Task: estimate the DFT-LDA result for Ti2Ni (I4/mcm) (on the lattice of Hf2Ni).
Answer: density of states within about 0.2 eV of the Fermi energy 1.895 states/eV per atom

Q: What does HSE06 hybrid DFT give for As1 Cu1 Ni1 (F-43m)?
A: The calculated band gap is 0.0 eV.

Q: What does HSE06 hybrid DFT give for Cu1 Ga1 Pd1 Ti1 (F-43m) (remark: without LO-TO splitting)?
A: The maximum zone-center phonon frequency (no LO-TO splitting) is 236 1/cm.

Task: estimate the mBEEF result for N4 Ti1 Zr3 (Pmm2).
Answer: density of states within about 0.2 eV of the Fermi energy 0.283 states/eV per atom

Task: estimate the r2SCAN meta-GGA result for CrB-type YSi (Cmcm) (+1.5% biaxial strain in the (100) plane) (remark: without LO-TO splitting).
Answer: maximum zone-center phonon frequency (no LO-TO splitting) 315 1/cm

Task: estimate the vdW-DF3-opt1 result for Ba1 Ga2 Mg4 Si1 (P4/mmm).
Answer: density of states within about 0.2 eV of the Fermi energy 0.342 states/eV per atom

Task: estimate the PBEsol+SOC result for Fe1 Hg1 N1 Ni2 (P4/mmm).
Answer: calculated band gap 0.0 eV

Task: estimate the PET-OMAD-S (machine-learned potential) result for Mo2 Nb4 Ti3 (P-3m1) (remark: without LO-TO splitting).
Answer: maximum zone-center phonon frequency (no LO-TO splitting) 247 1/cm